bare W(110) slab, reaction Hf(NMe2)4 → Hf(NMe2)3* + NMe2* (Hf(NMe2)4 = tetrakis(dimethylamido)hafnium) at a full inhibitor layer of HCOOH (bound by HCOOH → CHO2* + ½ H2; 7.4 per nm²), A = 1.48 nm² per cell by rev-vdW-DF2//r2SCAN+rVV10 (remark: not checked against measurements; from a constrained structure, not a true saddle; the inhibitors move aside, over an unknown barrier) -> saddle-point energy relative to the isolated reactants 2.78 eV, transition-state energy relative to the adsorbed state 3.76 eV, increase in TS energy caused by the inhibitor, relative to the uninhibited surface, each at its best site 5.78 eV
bare Cu(111) slab, tetrakis(dimethylamido)hafnium adsorbed on a full inhibitor layer of 1,3-dimethylimidazol-2-ylidene (bound by IMe → C5H7N2* + ½ H2; 3.4 per nm²), less one molecule per cell,, A = 1.48 nm² per cell by transition-state theory on optB88-vdW//r2SCAN+rVV10 (remark: not checked against measurements; with estimated vibrations) -> activation energy for molecular desorption from the Arrhenius equation at 250 °C 1.10 eV, log10 of the rate coefficient for molecular desorption in s⁻¹ at 150 °C 6.0, log10 of the rate coefficient for molecular desorption in s⁻¹ at 250 °C 8.5, log10 of the rate coefficient for molecular desorption in s⁻¹ at 350 °C 10.2
gas-phase reaction WF6 + Si(CH3)(OSiH3)3 → W(CH3)F5 + SiF(OSiH3)3, second reactant: a molecular model of a methyl; surface modeled: a low-k organosilicate by transition-state theory with Eckart tunneling on PW6B95-D3(BJ)//ωB97X-D3(BJ) (remark: not checked against measurements) -> log10 rate constant (cm3 molecule-1 s-1, 100 °C, high-P limit) -45.4, log10 rate constant (cm3 molecule-1 s-1, 200 °C, high-P limit) -39.2, log10 rate constant (cm3 molecule-1 s-1, 300 °C, high-P limit) -35.2, log10 rate constant (cm3 molecule-1 s-1, 400 °C, high-P limit) -32.3
adsorbate-free anatase TiO<sub>2</sub>(101), ordered monolayer of the carboxylic acid C3H6O2 (R-COOH → RCOO* + H*, R = ethyl, H* on a surface anion) by optB88-vdW on rev-vdW-DF2 geometries (remark: not checked against measurements; a small difference, which magnifies errors) -> energy change per molecule added on taking the packing density from 2.58 to 3.45 per nm² (negative if energy is released) -1.6 eV
amorphous In-Ga mixed oxide with a molar In-to-Ga ratio of 3:1, Ga atom (with a share of the trapped electrons; neighbours O at 1.87, 1.87 and 1.90 Å; nearest metal Ga at 2.58 Å; 1.6 Å from the defect) at an O vacancy (charge 0; the missing O was bonded to 1 In and 2 Ga; nearest metals Ga at 1.6 Å, Ga at 1.9 Å, In at 2.0 Å, Ga at 3.2 Å and In at 3.2 Å) by r2SCAN ΔSCF (remark: not checked against measurements; a learned potential made the glass) -> Ga 2p chemical shift in binding energy, referenced to the average of all Ga sites in the defect-free film -0.24 eV
rutile TiO<sub>2</sub> supercell (8 formula units) containing 1 oxygen vacancy and 2 La substituting for Ti, lowest-energy configuration found, (101) film coherently strained to MoO<sub>2</sub>, space group P1 by r2SCAN+rVV10 (remark: not checked against measurements; the rutile cell is probably only metastable; the rutile cell is partly reconstructed; for one orientation of the dopants) -> total-energy difference (strained minus stress-free cell) 58.3 meV per formula unit, in-plane stress (σ<sub>xx</sub> + σ<sub>yy</sub>)/2 (tensile positive) -6.2 GPa, ε<sub>in</sub>-plane imposed through the basal lattice constant (tensile strain positive) -2.82 %, ε<sub>in</sub>-plane imposed through lattice constant c (tensile strain positive) -9.96 %
slab model of the orthorhombic Pca21 Hf<sub>0.5</sub>Zr<sub>0.5</sub>O<sub>2</sub> (100) surface (free-standing, 6 cation layers), P ∥ c, alternating Hf/Zr planes, 2 H<sub>2</sub>O(ads)/26 Å² on each face by PBEsol on r2SCAN+rVV10 geometries (remark: the same calculation in r2SCAN+rVV10 missed its lab check) -> surface energy per unit area (mean of both faces, relative to the crystal and free H2O at 0 K) -0.1 J/m², binding energy per adsorbed H<sub>2</sub>O relative to the pristine film (negative for favorable binding) -1.339 eV
rock salt ZnO, stress-free by DFT (PBEsol) (remark: the same calculation in HSE06 missed its lab check) -> calculated bandgap energy 0.9 eV
amorphous Ga-Zn mixed oxide with a molar Ga-to-Zn ratio of 1:1, O atom (neighbours Ga at 1.83 Å (which has 4 O), Ga at 1.87 Å (3 O), Zn at 2.04 Å (4 O); 3.02 Å from the defect) at an O vacancy (charge +1; the missing O was bonded to 3 Ga; nearest metals Ga at 1.9 Å, Ga at 2.3 Å, Zn at 2.8 Å, Ga at 3.0 Å and Zn at 3.4 Å) by r2SCAN meta-GGA (remark: not checked against measurements; a learned potential made the glass; this form is never the stable one in HSE06) -> one-third of the trace of the ¹⁷O hyperfine tensor -83.0 MHz, ¹⁷O hyperfine tensor eigenvalue closest to zero -73.0 MHz, principal ¹⁷O HFCC (middle in magnitude) -73.0 MHz, principal value of A(¹⁷O) with the largest magnitude -104 MHz
interstitial Al atom in densified a-SiO<sub>2</sub>, charge state 0, averaged over cells by PBEsol on r2SCAN geometries (remark: not checked against measurements; the glass is a bond-switching model) -> activation barrier for moving 10 Å from the ground-state site 2.46 eV
Si(CH3)2* → SiCH3* + CH3* on Al-terminated θ-CuAl2(001) by RPBE//rev-vdW-DF2 -> intrinsic activation energy of the surface step, from the adsorbed reactant 1.01 eV
surface reaction NH<sub>3</sub>* + F* ⟶ NH<sub>2</sub>* + HF* on the Mo(110) slab by rev-vdW-DF2 (remark: not checked against measurements) -> energy of reaction with all species adsorbed separately 0.85 eV
a-Si<sub>3</sub>N<sub>4</sub> with 4.3 NH<sub>2</sub>/nm² and 4.3 NH/nm², butylamine adsorbed, A = 1.16 nm² per cell by transition-state theory on rev-vdW-DF2//r2SCAN+rVV10 (remark: not checked against measurements; one patch of a glass that a learned potential made; the slab has a lower form) -> activation energy for molecular desorption from the Arrhenius equation at 250 °C 0.68 eV, log10 of the rate coefficient for molecular desorption in s⁻¹ at 150 °C 10.4, log10 of the rate coefficient for molecular desorption in s⁻¹ at 250 °C 11.9, log10 of the rate coefficient for molecular desorption in s⁻¹ at 350 °C 12.9
rutile-structured TiO<sub>2</sub>, (101) film at 50% of the full misfit strain on RuO<sub>2</sub>, space group P21/c by DFT-LDA (remark: not checked against measurements) -> total-energy difference (strained minus stress-free cell) 3.7 meV per formula unit, in-plane stress (σ<sub>xx</sub> + σ<sub>yy</sub>)/2 (tensile positive) -2.7 GPa, ε<sub>in</sub>-plane imposed through the basal lattice constant (tensile strain positive) -1.33 %, ε<sub>in</sub>-plane imposed through lattice constant c (tensile strain positive) 2.71 %
4H-SiC, Be<sub>C</sub>, quasi-cubic C site, spin moment 2 μB in charge state 0 and 1 μB in charge state -1 by HSE06 hybrid DFT (remark: the same atoms are lower as another defect; the spin is unsure; such values missed their lab check) -> reorganization energy in charge state 0, from the optimized geometry of charge state -1 0.43 eV, S (q = 0, from the q = -1 geometry) 7.1, ħΩ (charge 0, 0/-1 configuration coordinate) 53 meV, reorganization energy in charge state -1, from the optimized geometry of charge state 0 0.44 eV, S (q = -1, from the q = 0 geometry) 7.1, ħΩ (charge -1, 0/-1 configuration coordinate) 55 meV
hydroxylated α-Al2O3(0001), with 15.3 bridging OH per nm², ordered monolayer of the silanetriol C18H40O3Si (O-H* + R-Si(OH)3 → O-Si(OH)2R* + H2O, R = octadecyl), 3.41 molecules per nm², 2 per cell by optB88-vdW on rev-vdW-DF2 geometries (remark: this kind of calculation missed its lab check; such changes were mostly too negative; the silanes aren't cross-linked) -> vacuum level shift ΔE<sub>vac</sub> on coating, excluding band bending 1.00 eV
quartz (SiO<sub>2</sub>) (P3<sub>2</sub>21, no. 154), Mg<sub>Si</sub>, N↑ − N↓ equivalent to 0 μB at q = 0 and 1 μB at q = -1 by HSE06 hybrid DFT (remark: it has rearranged away from the named sites; a lower electronic state was found; such values missed their lab check) -> reorganization energy in charge state 0, from the optimized geometry of charge state -1 2.18 eV, reorganization energy in charge state -1, from the optimized geometry of charge state 0 5.64 eV
single F-for-O substitution in an amorphous oxide with cation composition In:Ga:Zn = 5:1:6, E<sub>F</sub> = E<sub>C</sub>, with ½F<sub>2</sub> and ½O<sub>2</sub> as reference states by HSE06 hybrid DFT (remark: a learned potential made the glass; not checked against measurements; some sites trap no further electrons) -> standard deviation of the formation energy over sites, charge state +1 0.28 eV
glassy In<sub>2</sub>O<sub>3</sub>, In atom (bonded to 6 O; 3.60 Å from the defect) at interstitial H (charge +1; as a hydroxyl; nearest metals In at 2.6 Å, In at 2.6 Å, In at 2.8 Å, In at 2.8 Å and In at 3.5 Å) by HSE06 on r2SCAN geometries (remark: such values missed their lab check, which had only other elements; a learned potential made the glass; the sign means little, as η is near 1) -> C_Q (e²qQ/h) of ¹¹⁵In -162 MHz
CO/amorphous InGaZnO<sub>4</sub> adsorption system with a bare substrate, adsorbed as the whole molecule, 0.86 per square nanometre by ωB97M-V//r2SCAN+rVV10 (remark: not checked against measurements; one small patch, and a learned potential made the glass; a bond of the surface opens) -> ΔE<sub>ads</sub> (negative means binding) -0.70 eV
polar dissociation of an isolated CHClBrI molecule to CHClBr⁺ and I⁻ by electron impact by r2SCAN-D4//ωB97X-D3(BJ) (remark: not checked against measurements) -> minimum energy thermochemically required for the reaction at 0 K 6.93 eV
interstitial C at the Σ5(310)[001] STGB in CsCl-type RuAl, 3.55 solute atoms/nm² by LAK + Landauer transport (remark: the same calculation in r2SCAN missed its lab check on pure metals' clean boundaries; the solute changed the boundary's structure; may not be converged) -> change in specific resistance relative to the clean grain boundary -0.26 fΩ m², RA product 2.31 fΩ m², average electron reflection coefficient 75.0 %, Landauer conductance per unit area 0.3252 ×10¹⁵ S/m²
interstitial molecular N<sub>2</sub> in amorphous In-Ga-Zn-O with In:Ga:Zn of 5:1:3, at a void-edge site hosting molecular N<sub>2</sub> at q = 0, neither N coordinated to a metal, E<sub>F</sub> = E<sub>C</sub>, N<sub>2</sub> gas reference by r2SCAN meta-GGA (remark: a learned potential made the glass; not checked against measurements; without dispersion; one site in one model) -> defect formation energy, q = 0 0.52 eV
zinc-blende SiGe (F-43m), B on Ge's site next to P on Si's site, an ordered alloy, charge 0, atom: P with 1 B at 2.07 Å and 3 Ge at 2.43 to 2.44 Å, part of the defect by r2SCAN ΔSCF (remark: such values missed their lab check, which had only other elements; one k-point can split like atoms by about 0.3 eV) -> P 2p core-level binding energy shift relative to substitutional P on the Ge site in charge state +1 -0.46 eV, initial-state term of ΔE<sub>B</sub>(P 2p) (reference: P on the Ge site, defect charge +1) -0.31 eV, core-hole screening contribution to the P 2p binding-energy shift with respect to substitutional P_Ge with charge +1 -0.15 eV
Al(111) (clean surface), surface Al atom (bonded to 9 Al, and to C of the adsorbate; 0.1 Å above the adsorbate-free surface's top heavy atom; one of 3 alike) beside reacted CF2 (split into CF (on Al) and F (on Al)), adsorbed at a surface density of 0.91 × 10¹⁴ per cm² by r2SCAN+rVV10 (remark: other products may be lower) -> shortest Al-Al bond distance 2.73 Å, longest Al–Al bond length 2.97 Å, Al–C bond length to the adsorbate 2.01 Å
PtAl (P213), off-center O on Pt's site by RPBE + defect scattering theory (remark: not checked against measurements; only the initial slope, as a whole at.% may add far less) -> residual resistivity increase per at.% of defects, dilute limit 131 μΩ cm per at.%
aminated monoclinic HfO2(001), with 3.8 bridging NH2 and 3.8 bridging OH per nm², C atom (in C2H3O2; bonded to 2 O and C) of reacted acetic acid (split into C2H3O2 (on Hf) and H (on N)), coverage 0.95 per nm² by r2SCAN+rVV10 (remark: the surface is metastable, as it has a lower form; other products may be lower) -> distance from C to its nearest bonded O neighbour 1.22 Å, max. C-O bond distance 1.33 Å, r(C-C) 1.50 Å, height h above the top non-H atom of the adsorbate-free slab 1.3 Å
SiHI<sub>3</sub> adsorbed on the Si-terminated C54 TiSi<sub>2</sub>(111) surface by detailed balance with unit sticking on rev-vdW-DF2 (remark: this method missed its lab check on binding energies; some starts fell apart, so it may be short-lived) -> log₁₀ of the desorption rate coefficient in s⁻¹ at 200 °C 10.8, log₁₀ of the desorption rate coefficient in s⁻¹ at 300 °C 11.8, log₁₀ of the desorption rate coefficient in s⁻¹ at 400 °C 12.5
cassiterite (SnO<sub>2</sub>), Vac<sub>Sn</sub>, charge -3, spin 1/2, about C1 symmetry, nucleus: Sn with 6 O at 2.01 to 2.08 Å, 2.06 Å from the atom with the most spin by HSE06 hybrid DFT -> site spin magnetisation (Voronoi-cell integration) -0.007 electrons, s-orbital spin population in the atom's PAW sphere -0.006 electrons, N<sub>p</sub>↑ − N<sub>p</sub>↓ in the atom's PAW sphere -0.008 electrons, f-projected spin magnetization within the atom's PAW sphere 0.003 electrons
surface reaction SiCl2CH3* → SiClCH3* + Cl* on the Si-terminated PtSi(011) surface (axes b < a < c) by RPBE//rev-vdW-DF2 -> intrinsic activation energy of the surface step, from the adsorbed reactant 0.73 eV
an extra Al atom in amorphous SiOₓ with x = 1.5, charge +3, Fermi level at mid-gap, mean over cells' lowest sites by PBEsol on r2SCAN geometries (remark: not checked against measurements; the glass is a bond-switching model) -> dissolution energy relative to bulk Al 5.40 eV, solution energy relative to a free Al atom 1.59 eV
the aqueous equilibrium [Ce(NH2OH)(H2O)7]³⁺ ⇌ [Ce(NH2O)(H2O)6]²⁺ + H2O + H⁺, ligand, in any protonation state: hydroxylamine by ωB97M-V/SMD//B3LYP-D4 with no outer waters and a literature proton hydration energy (remark: this method missed its lab check; the method's mean absolute error on like measurements is 4.1 log units) -> acid dissociation constant (pKa) at 25 °C 3.7, standard reaction Gibbs energy at 25 °C 21.2 kJ/mol